isolated Pt adatom on Ta(110) under 1.5% biaxial tensile strain / r²SCAN+rVV10 / shortest distance to an Ta atom at the transition state of the lowest-barrier hop: 2.48 Å / adatom z coordinate at the saddle point of the easiest hop, with the clean surface's topmost atom at z = 0: 1.90 Å / Bader charge at the transition state of the lowest-barrier hop: -1.03 e / magnitude of the adatom's Hirshfeld spin moment at the transition state of the lowest-barrier hop: 0.00 Bohr magnetons